Simulation summary

At the RPBE on r²SCAN geometries level, Pt at the B position (Pt_B) in TiB2 in P6/mmm (rich limits set by the pure elements or spontaneous vacancies, ignoring other compounds) (remark: not checked against measurements; may not be converged with the cell's size) shows a dissolution energy of Pt from bulk Pt (Ti-rich) of 3.78 eV and a dissolution energy of Pt from bulk Pt (B-rich) of 5.33 eV.
According to optB86b-vdW on r²SCAN geometries, Ir at the Al position (Ir_Al) in V2AlC in P63/mmc (remark: not checked against measurements) has a solution energy of Ir relative to bulk Ir and bulk Al of 0.02 eV.
According to r2SCAN meta-GGA, K on Al's site in Ru2Al3 in I4/mmm (the lowest of the inequivalent sites, rich limits set by the pure elements or spontaneous vacancies, ignoring other compounds) (remark: not checked against measurements) has a dissolution energy of K from bulk K (Ru-rich) of 5.66 eV and a dissolution energy of K from bulk K (Al-rich) of 6.94 eV.
According to RPBE on r²SCAN geometries, Ca on Mo's site in MoC in P-6m2 (rich limits set by the pure elements or spontaneous vacancies, ignoring other compounds) (remark: not checked against measurements) has a dissolution energy of Ca from bulk Ca (Mo-rich) of 5.20 eV and a dissolution energy of Ca from bulk Ca (C-rich) of 4.83 eV.
According to r2SCAN meta-GGA, a substitutional Ir impurity (Ir_Re) in Re in P63/mmc (remark: not checked against measurements) has a heat of solution of Ir from bulk iridium of -0.89 eV.
According to PBEsol on r²SCAN geometries, Na at the Si position (Na_Si) in NiSi2 in Fm-3m (remark: not checked against measurements) has a solution energy of Na relative to bulk Na and bulk Si of 1.34 eV.
According to PBEsol on r²SCAN geometries, Sb at the C position (Sb_C) in Ti2AlC in P63/mmc (remark: not checked against measurements) has a heat of solution of antimony (references: bulk Sb, diamond-phase carbon) of 6.35 eV.
According to RPBE on r²SCAN geometries, Au on Si's site in Mo3Si in Pm-3n (remark: not checked against measurements) has a solution energy of Au relative to bulk Au and bulk Si of 1.89 eV.